| crystal | symmetry | system | method | remark | formation energy [eV] |
|---|---|---|---|---|---|
| cubic RhSi | P213 | neutral Rh vacancy, in the silicon-rich limit, using a cell of 32 atoms | optB88-vdW | doubtful: it includes the strain energy of another functional's geometry | 0.16 |
| HfWN | P31m | neutral interstitial Hf, 27-atom supercell, referenced to the pure elements | rSCAN | doubtful: it includes the strain energy of another functional's geometry | 8.27 |
| Ba3ZrRu2O9 | P63/mmc | neutral Ru vacancy, 30-atom supercell, referenced to the pure elements | PBEsol | - | 4.44 |
| KSb2 | Fd-3m | neutral K vacancy, in the potassium-rich limit, using a cell of 24 atoms | LDA | doubtful: it includes the strain energy of another functional's geometry | 2.17 |
| TlSbPBr | R3m | neutral Sb vacancy, 28-atom supercell, referenced to the pure elements | PBEsol | - | 1.57 |
| galena (PbS) | Fm-3m | neutral interstitial S, in the lead-rich limit, using a cell of 32 atoms | PBE | - | 2.86 |
| Ge2SSe | - | neutral S on the Ge site (next to 1 S and 2 Se) in a sheet, 32-atom supercell, referenced to the pure elements | PBEsol | doubtful | 1.50 |
| BiIn2GaO6 | R3 | neutral In vacancy (site 1 of 2), 30-atom supercell, referenced to the pure elements | PBE | - | 5.30 |
| TiSiO4 | Pnc2 | neutral Ti vacancy, 24-atom supercell, referenced to the pure elements | PBE | - | 14.08 |
| In7As6Sb | I-4m2 | neutral In vacancy (site 4 of 4), 28-atom supercell, referenced to the pure elements | r2SCAN | - | 2.88 |
| AgHF2 | R-3m | neutral Ag vacancy, 52-atom cell, from the pure elements | PBEsol | doubtful: it includes the strain energy of another functional's geometry | 0.48 |
| SnO2 | I4/m | neutral Sn vacancy, in the oxygen-rich limit, using a cell of 36 atoms | MACE-MPA-0+D3(BJ) (machine-learned potential) | - | 5.30 |
| Hf3ZnN | Cmcm | neutral Hf vacancy (14-fold site), 30-atom cell, from the pure elements | r²SCAN+rVV10 | - | 3.80 |
| Bi6Te5Se | P3m1 | neutral N interstitial, 36-atom supercell, referenced to the pure elements | LDA | - | 2.29 |
| TaMoSe4 | P-6m2 | neutral Mo vacancy, 24-atom cell, from the pure elements | rev-vdW-DF2 | - | 5.01 |
| Ge3Si13 | Cm | neutral Ge vacancy (next to 3 Ge and 1 Si), in the germanium-rich limit, using a cell of 32 atoms | PET-MAD-S 1.6 (machine-learned potential) | - | 3.12 |
| In4Ga3P6As | Cm | neutral P on the In site (site 3 of 4), 28-atom supercell, referenced to the pure elements | LDA | doubtful: it includes the strain energy of another functional's geometry | 2.18 |
| GeSi2 | I-4m2 | neutral Ge on the Si site (next to 4 Si), in the silicon-rich limit, using a cell of 30 atoms | rev-vdW-DF2 | doubtful: it includes the strain energy of another functional's geometry | -0.05 |
| Zr3PtS8 | R-3m | neutral Pt-on-Zr antisite, 24-atom cell, from the pure elements | SevenNet-l3i5+D3(BJ) (machine-learned potential) | - | 3.74 |
| CuAu-ordered InGaP2 | P-4m2 | neutral In vacancy, 32-atom cell, from the pure elements | PBEsol | doubtful: it includes the strain energy of another functional's geometry | 4.11 |
| bixbyite In2O3 | Ia-3 | neutral H interstitial, in the indium-rich limit, using a cell of 40 atoms | SevenNet-0 (machine-learned potential) | - | 0.11 |
| GeSi5N8 | I-4 | neutral Ge-on-Si antisite (site 1 of 2), 56-atom cell, from the pure elements | PET-OMAD-S (machine-learned potential) | - | 2.45 |
| Mo2SeTe3 | P3m1 | neutral Se vacancy, 24-atom cell, from the pure elements | PET-OMat-S (machine-learned potential) | doubtful: it includes the strain energy of another functional's geometry | 3.16 |
| Ga4ScAlAs6 | Cm | neutral As vacancy (site 4 of 6), 36-atom supercell, referenced to the pure elements | PBE | - | 2.36 |